r2SCAN meta-GGA predicts that the substitutional-interstitial Ru-O pair (Ru on the Cu site) in cubic copper (space group #225) (3.09 Å pair in a 108-site cell, 3 host atoms common to both first shells, O–Cu coordination number 6) has a shortest O-Cu distance of 1.97 Å.